Computed values

| Formula | Symmetry | Case | Theory | Remark | Result |
|---|---|---|---|---|---|
| magnesium cadmium zinc oxide (Mg2CdZn5O8) | P3m1, #156 | - | LDA | - | calculated maximum gap around the Fermi energy 0.279 eV; calculated E_gap (HOMO-LUMO) 0.279 eV |
| Rb2Ba3Cu2Sb2S10 | C2/m, #12 | neutral Sb antisite on the S site (next to 1 Cu and 1 S), cell size N_atoms = 38 | r2SCAN | - | total spin moment per cell 1 μB; largest atomic spin magnetic moment 0.218 μB |
| Ba-Pd-Sn compound BaPdSn3 | - | (100) slab, ~10 Å thick, outermost Pd replaced by Au | BLYP | doubtful | electronic DOS in a window of about ±0.2 eV centered on the Fermi energy 0.356 states/eV per atom |
| Cs2SiH6 | P-3m1 | (11-20) surface, 11.5 Å film | HSE06 | - | electron affinity (EA) 1.57 eV |